Computed values

yavapaiite-type BaGe(PO₄)₂, C on the O site, site 8j at 0.02 0.25 0.32, in the growth that favours it most / r2SCAN with HSE06 band edges (remark: further charges may be stable) / formation energy with Fermi level in mid gap 4.64 eV
CsAsSe₂ [No. 61], Se antisite on the As site, in the growth that favours it most / r2SCAN+rVV10 with HSE06 band edges / formation energy with Fermi level in mid gap 0.72 eV